[DFT-r2SCAN] Cu3InTe4(0001) slab [No. 156]: γ_surf = 0.16 J/m²
[DFT-r2SCAN] CdAl4As4Se(152) slab [No. 44]: γ_surf = 0.73 J/m²
[r2SCAN+rVV10] Zr3AlC2 MAX phase(10-10) slab: γ_surf = 2.12 J/m²
[r2SCAN+rVV10] LaAg2Sb2(151) slab [No. 63]: γ_surf = 0.90 J/m²
[r2SCAN+U] Ca2W3O8(010) slab [No. 8] (remark: perhaps lowered by a distortion): γ_surf = 1.68 J/m²
[r2SCAN+rVV10] Ti5NbC3(100) slab [No. 12]: γ_surf = 2.29 J/m²
[DFT-r2SCAN] FeC3O3S(110) slab [No. 2], spin polarization neglected: γ_surf = 0.03 J/m²
[DFT-r2SCAN] Ti2GaSi3(110) slab [No. 5]: γ_surf = 1.47 J/m²
[DFT-r2SCAN] Ba3Cr2S6 [R-3c], (12-32) surface: γ_surf = 0.61 J/m²
[DFT-r2SCAN] Ta4GeB [P4/mcc], (210) surface: γ_surf = 3.05 J/m²
[DFT-r2SCAN] Cs3AuO(21-30) slab [No. 194] (remark: perhaps lowered by a distortion): γ_surf = 0.13 J/m²
[DFT-r2SCAN] Na8BeAl4Si7O24Cl2(110) slab [No. 81] (remark: perhaps lowered by a distortion): γ_surf = 1.26 J/m²